Fe2 Mn3 Ni5 (No. 123); PET-OMat-S (machine-learned potential); formation energy from the elements: -0.02 eV per atom
Cd5 S3 Se1 Te1 (No. 160); PET-OMat-S (machine-learned potential); formation energy from the elements: -0.58 eV per atom
Ge1 O8 Si1 Zr2 (No. 47); GGA-PBE (remark: doubtful: it includes the strain energy of another functional's geometry); formation energy from the elements: -2.48 eV per atom
PtNi3Ge4 (Pm); PET-OMat-S (machine-learned potential); formation energy from the elements: -0.33 eV per atom
Nb1 O6 Sr2 Zr1 (No. 123); PW91; formation energy from the elements: -3.18 eV per atom
Ba1 O2 Pd1 (No. 123); GGA-PBE; formation energy from the elements: -1.51 eV per atom
Al3 In3 O12 Sc2 (No. 146); RPBE (remark: doubtful: it includes the strain energy of another functional's geometry); formation energy from the elements: -2.35 eV per atom
Au1 La2 Si4 Ti3 (No. 115); SevenNet-0 (machine-learned potential); formation energy from the elements: -0.74 eV per atom
ScBi2AlO6 (Imm2); MACE-MPA-0 (machine-learned potential); formation energy from the elements: -2.26 eV per atom
beta-copper(I) selenide; PET-OMat-S (machine-learned potential); formation energy from the elements: 0.02 eV per atom [experiment: formation enthalpy = -55 kJ/mol (α cubic)]
Fe1 N2 Rb1 Sc1 (No. 115); MACE-MPA-0 (machine-learned potential) (remark: not the ground state); formation energy from the elements: -0.54 eV per atom
F2 Fe2 O1 S2 Sr2 (No. 139); GGA-PBEsol; formation energy from the elements: -2.08 eV per atom
In3 Mn2 O8 Tl1 (No. 160); PBE+U; formation energy from the elements: -1.83 eV per atom
C1 Ge7 Si8 (No. 5); GGA-PBEsol; formation energy from the elements: 0.08 eV per atom
As2 B4 In1 N3 (No. 8); rev-vdW-DF2; formation energy from the elements: -0.13 eV per atom
indium phosphide (InP); PBE+D3; formation energy from the elements: -0.25 eV per atom [experiment: formation enthalpy = -88.7 kJ/mol (298 K)]
Pb2 S1 Se1 (No. 31); r²SCAN (remark: doubtful: it includes the strain energy of another functional's geometry); formation energy from the elements: -0.67 eV per atom
C6 Hf5 Nb1 (No. 12); RPBE (remark: doubtful: it includes the strain energy of another functional's geometry); formation energy from the elements: -0.93 eV per atom
In2BiBr (Imm2); r2SCAN+D3(BJ)-ATM+SOC (remark: doubtful: it includes the strain energy of another functional's geometry); formation energy from the elements: -0.39 eV per atom
Nb1 Se2 Te2 W1 (No. 156); MACE-MPA-0 (machine-learned potential) (remark: doubtful: it includes the strain energy of another functional's geometry); formation energy from the elements: -0.47 eV per atom
Ca2PbP2 (P-4m2); GGA-PBE; formation energy from the elements: -0.69 eV per atom
Mn1 O6 Sr2 V1 (No. 123); GGA-PBEsol; formation energy from the elements: -2.66 eV per atom
zinc germanium arsenide (ZnGeAs2) (No. 160); SevenNet-l3i5 (machine-learned potential); formation energy from the elements: -0.12 eV per atom [experiment: ZnGeAs2 (I-42d): formation enthalpy = -73.2 kJ/mol, or -0.19 eV/atom]
vacancy-ordered double perovskite cesium hexachlorostannate (No. 225); GGA-PBEsol (remark: doubtful: it includes the strain energy of another functional's geometry); formation energy from the elements: -1.62 eV per atom
Fe2 Pd3 Pt3 (No. 115); r²SCAN (remark: doubtful: it includes the strain energy of another functional's geometry); formation energy from the elements: -0.23 eV per atom
CdSbSnBr (Pmmn); PET-OMAD-S (machine-learned potential); formation energy from the elements: -0.26 eV per atom
Bi1 O1 S2 Sc1 (No. 129); GGA-PBE (remark: doubtful: it includes the strain energy of another functional's geometry); formation energy from the elements: -1.53 eV per atom
O8 Si3 Sn1 (No. 42); GGA-PBE (remark: doubtful: it includes the strain energy of another functional's geometry); formation energy from the elements: -2.25 eV per atom
Pb2Hg3Te5 (I-4m2); GGA-PBEsol; formation energy from the elements: -0.09 eV per atom
Al2 As5 In3 (No. 160); r²SCAN; formation energy from the elements: -0.46 eV per atom
Hf1 Si8 Zr3 (No. 38); optB88-vdW; formation energy from the elements: -0.57 eV per atom
Ge1 Mn2 Ni4 Zn1 (No. 12); SCAN (remark: doubtful: it includes the strain energy of another functional's geometry); formation energy from the elements: -0.32 eV per atom